Calculated properties

| compound | symmetry | theory | bare Drude plasma energy [eV] | smallest principal Drude plasma energy ħω_p [eV] | lowest plasmon energy ħω_pl [eV] | localised surface plasmon Q factor (−ε_1/ε_2) for 633 nm light | solar absorptance α_s (opaque) [%] | T_lum (film thickness 10 nm) [%] |
|---|---|---|---|---|---|---|---|---|
| Zr5Ga | No. 189 | DFT-r2SCAN | 2.48 | 2.29 | 16.28 | 0.19 | 38 | 17 |